First-principles data

| Compound | Symmetry | System | Theory | Remark | Calculated band gap [eV] |
|---|---|---|---|---|---|
| rhombohedral SrMg2Bi2O8 | R-3, rhombohedral | - | HSE06 hybrid DFT | - | 2.38 |
| tetragonal LaMnSiN | P4/nmm, tetragonal | opposite spins on successive (001) layers | HSE12 | - | 0.00 |
| orthorhombic VTiSi4 | F222, orthorhombic | under biaxial strain of +1.5% in the (001) plane | DFT (PBEsol) | - | 0.00 |
| rhombohedral Cu3AuS2 | R32, rhombohedral | uniaxial strain ε = +1.5% along [0001] | evGW0@PBEsol | doubtful: the step to a band edge, which was taken from another method's bands, may not hold here | 1.56 |